DFT results

Compound; Space group; System; Method; Remark; Result
elementary reaction Ta(CH3O)2(NH2)* + H* → Ta(CH3O)(NH2)* + CH3OH* on ε-TaN(10-11) with N termination; -; -; harmonic transition-state theory on r2SCAN+rVV10//rev-vdW-DF2; "the same calculation in rev-vdW-DF2 missed its lab check on barriers; probably too high; only an estimate, as no saddle converged"; "log10 of the forward rate constant in site⁻¹ s⁻¹ at 200 °C and unit coverages -2.7; log10 of the forward rate constant in site⁻¹ s⁻¹ at 300 °C and unit coverages 0.5; log10 of the forward rate constant in site⁻¹ s⁻¹ at 400 °C and unit coverages 2.7; log10 of the site-normalized backward rate constant in s⁻¹ at unit coverages, 300 °C 13.1"
clean InN(000-1) 2x2, In adatom model; -; "reaction HCl(g) → Cl* + H* (dissociative adsorption; Cl goes to the In adatom and H to the N rest atom) at an adatom and the nearest rest atom (bare In and bare N), A = 1.30 nm² per surface cell"; RPBE//r2SCAN+rVV10; not checked against measurements; product energy referenced to the separated reactants -3.30 eV
bilayer of GaSe-type Ga2SSe (S-Ga-Ga-Se from the bottom) on PtSe2 in AbC BaaB stacking; -; atomic planes listed from the bottom, A/B/C for anions, layers strained to share one in-plane unit cell; HSE06-D3(BJ) on r2SCAN+rVV10 geometries; "not checked against measurements; sensitive to the layer spacing, which this method didn't relax"; energy relative to AbC AccA stacking -1.95 meV per unit cell
surface reaction cyclo[C(CH2CH3)(SiI3)CHCHCHCH](ads) → cyclo[C(CH2CH3)(SiI2)CHCHCHCH](ads) + I(ads) on CoSi2(110) with mixed Co/Si termination; -; -; r2SCAN+rVV10//rev-vdW-DF2; not checked against measurements; ΔE of reaction with adsorbates at infinite separation -2.43 eV
[Cu(NO3)3(H2O)2]⁻ anion in water; -; "square pyramidal, doublet, ligand bound by 3 O; ligand, in any protonation state: nitrate"; ωB97M-V/SMD//B3LYP-D4 with no outer waters; -; "E(HOMO) -10.386 eV; LUMO eigenvalue (state may have diffuse character) -1.049 eV; ΔE_solv (continuum model) -212.2 kJ mol⁻¹; magnitude of the dipole moment with the center of mass as origin 10.27 D"
V_O defect in the vicinity of the interface between HfO2 and the In-terminated (001) surface of InP; -; 0.3 Å into the amorphous HfO2 from interface 1, the upper cation-terminated (001) face of InP against HfO2, at a site bonded to 1 Hf + 2 In; HISS; "one site in one model; shallow levels aren't counted; includes a wider rearrangement of the stack; a lower structure may be missing"; "equilibrium charge state with EF = E_VBM of InP 2 e; thermodynamically stable charge state at EF = E_CBM in InP 0.00 e"
CH2OH adsorbed on Mo(110) precovered with 1.1 PhMe per nm²; -; in-plane cell area 1.75 nm²; optB88-vdW//rev-vdW-DF2; the same calculation in rev-vdW-DF2 missed its lab check on clean surfaces; formation energy taking CH4(g), H2O(g) and H2(g) as reference states 0.76 eV
a-InZnO (In:Zn = 1:1); -; O atom (bonded to 2 In and 2 Zn at 1.97 to 2.25 Å), no defects, quench #6; HSE06 on r2SCAN geometries; "such values missed their lab check; a learned potential made the glass"; electric quadrupole coupling constant C_Q of the O-17 nucleus -1.63 MHz
unmodified silver (111); -; ordered monolayer of the carboxylic acid C12H25NO2 (R-COOH → RCOO* + ½ H2, R = 11-aminoundecyl), Γ = 5.56 molecules nm⁻², 2/cell; optB88-vdW on rev-vdW-DF2 geometries; "this kind of calculation missed its lab check; such changes were mostly too negative; noisy by about 0.05 eV"; ΔWF upon coating -0.68 eV
clean (010) face of orthorhombic NiSi (Pnma, shortest axis b); -; "surface Ni atom (bonded to 4 Si, and to Mg of the adsorbate; level with the adsorbate-free surface's top heavy atom) beside adsorbed MgCp2 (with a ligand detached from its metal), 0.89 nm⁻² coverage"; RPBE ΔSCF on r2SCAN+rVV10 geometries; "its lab check passed, but had no case like this; the thin slab distorts; the surface is metastable, as it has a lower form; partly dissociated, with a bond stretched by over 18%; at best metastable, as a reacted form is lower"; Ni 2p3/2 core-level shift with respect to the substrate line -0.67 eV
In-Ga-Zn oxide (amorphous, 1:4:1 metal atomic ratio); -; "O vacancy with one H 2.2 Å away (charge 0; as H on metal; the missing O was bonded to 3 Ga; the metals nearest to the vacant site are Ga at 1.6 Å, Ga at 1.7 Å, Ga at 2.4 Å, Ga at 3.7 Å and Ga at 3.7 Å)"; LAK on r2SCAN geometries; "not checked against measurements; a learned potential made the glass; this form is never the stable one in HSE06"; "standard deviation of the full EPR spectrum due to In, Ga and H hyperfine splittings 69.3 mT; standard deviation of the complete electron paramagnetic resonance line shape from hyperfine coupling to all indium, gallium and hydrogen nuclei but the single largest contributor 13.5 mT; spin-density participation ratio normalised to a cell of about 170 atoms 0.032"
Ba/Mo co-substituted Pca2₁ ZrO2 (Ba on 3.12% of cation sites, Mo on 3.12% of cation sites); -; cell relaxed to zero stress, single Zr30BaMoO64 SQS, all units switched together through Pbcm, oxygen penetrating the cation planes; GGA-PBEsol; "the same calculation in r2SCAN+rVV10 missed its lab check; real films switch at far lower fields"; "Ec (intrinsic, max. path slope, forward) 13.8 MV/cm; ideal coercive field from the steepest point of the switching energy profile, backward 15.5 MV/cm"
amorphous phase of Ru36Ta54C10; -; quenched from the melt; GGA-PBEsol; a learned potential made the glass; mass per unit volume 14.8 g cm⁻³
a-GaZnO (Ga:Zn = 1:1); -; Ga atom (bonded to 4 O at 1.80 to 1.87 Å) (the lower in coupling of 2 such), no defects, quench #7; HSE06 on r2SCAN geometries; "such values missed their lab check; a learned potential made the glass"; ⁷¹Ga quadrupole coupling C_Q (eQV_zz/h) -24.8 MHz
Ti2AlN; P63/mmc; Ga substituting for N; PBEsol on r2SCAN geometries; not checked against measurements; dissolution energy of Ga with bulk Ga and N2 as reference states 7.09 eV
monoclinic hafnium oxide; -; defect pair of Ti substituting for Hf and F substituting for O, charge 0, spin 1/2, on the O site with 3 Hf at a mean 2.08 Å, about C1 symmetry, nucleus: O with 1 Ti at 2.10 Å and 3 Hf at 2.13 to 2.23 Å, 2.1 Å from the atom with the most spin; r2SCAN on HSE06 geometries; -; "¹⁷O CQ -1.05 MHz; integrated spin magnetization in the atom's Voronoi volume 0.016 electrons"